RhSi in Pnma, no. 62, S trapped at a vacancy of Si, S coordinated by 6 Rh and 2 Si / r²SCAN+rVV10 on rescaled r²SCAN geometries (remark: not checked against measurements) / binding energy E$_{b}$ between the vacancy and the S interstitial (zero-point vibrations omitted, positive if binding is favourable) 5.55 eV / zero-point-corrected vacancy binding energy E$_{bind}$ of interstitial S (ZPE from r2SCAN, positive when binding is favorable) 5.58 eV